DFT results

ordered In0.4Al0.6P0.2As0.8 [#119] by PET-MAD-S 1.6 (machine-learned potential) (remark: without LO-TO splitting) => highest optical phonon frequency at Γ 421 cm-1
YAgOTe [#166] by HSE => enthalpy of formation -1.9 eV/atom
TiIr [#63] by LDA+SOC => density of states N(E) averaged over approximately EF ± 0.2 eV 0.900 states/eV per atom
ordered BaCdZn0.5Hg0.5Cu2 [#21] by r²SCAN => isotropic aggregate VP 3.046 km s⁻¹, polycrystalline transverse sound velocity 1.341 km s⁻¹, Debye characteristic temperature from elastic data 159.8 K